Compound, Space group, Method, Remark, Mean electron effective mass [m_e]
monoclinic Pb2ZnO2Br2, C2/m, rVV10, -, 0.44
tetragonal In2GaAl2Sb5, I-4m2, DFT (LDA), -, 0.03
orthorhombic LaInSe2, Pmn2_1, DFT-PBEsol, -, 0.50
tetragonal K2ScBO4, I-4, DFT (r2SCAN), -, 0.50
trigonal CsKZn2P2, P-3m1, vdW-DF, -, 0.11
K2NaInI4, P2/m, r2SCAN+rVV10, -, 0.51
P2Se3, P-3m1, r2SCAN+rVV10, doubtful: the gap is so narrow that the bands may be inverted, 0.10
HgSbOSe, C2, TM, -, 0.31
trigonal Zr2TiS2Se4, P3m1, TASK, doubtful, 0.46
LaGaSe2, Pmn21, LAK, doubtful, 0.69
tetragonal Na2TlNbO4, I-42m, DFT (LDA), -, 0.62
GaBNAs, P-6m2, rev-vdW-DF2, doubtful: the gap is so narrow that the bands may be inverted, 0.10
tetragonal K2BaSrSb2, P-4m2, hybrid DFT (HSE06), -, 0.22
monoclinic NaTlCdSe2, C2/m, optB88-vdW, -, 0.21
triclinic MnCr2S4, P-1, hybrid DFT (HSE06), doubtful, 0.79
trigonal Li2PbF6, P-31m, vdW-DF2, -, 0.85
rhombohedral Na2Li2SrP2, R-3m, DFT (r2SCAN), -, 0.42
monoclinic Ba2YTaO6, C2/m, vdW-DF-cx, -, 0.61
Hf2SnSSe5, Cm, r2SCAN+D3(BJ), -, 0.43
hexagonal HgCdSSe, P6_3mc, DFT (r2SCAN), doubtful: the gap is so narrow that the bands may be inverted, 0.03
monoclinic CaMg3O2S2, C2, DFT (LDA), -, 0.28
monoclinic Sr2SnO2Se2, C2/m, r2SCAN+D3(BJ)-ATM, doubtful, 0.29
monoclinic Sn6S3Te2Se, Cm, DFT (r2SCAN), doubtful: the gap is so narrow that the bands may be inverted, 0.15
triclinic NaLi3Zn2Ge2Se8, P1, DFT (r2SCAN), doubtful, 1.12
tetragonal CsRbH2Cl4, I422, hybrid DFT (HSE06), -, 0.43
trigonal MgAs2O6, P-31m, DFT (r2SCAN), -, 0.38
cubic Ra2LuBiO6, Fm-3m, DFT-PBEsol, -, 0.25
HgCaC4N4S4, I-4, r2SCAN+SOC, -, 1.76
rhombohedral K3RbCdAs2, R3m, r2SCAN+D3(BJ)-ATM, -, 0.26
RbSnAs, P3m1, DFT (r2SCAN), -, 0.12
Pb3ZnSTe3, Amm2, DFT (LDA), -, 0.17
Pb3CdSe2Te2, R3m, DFT-PBEsol, -, 0.17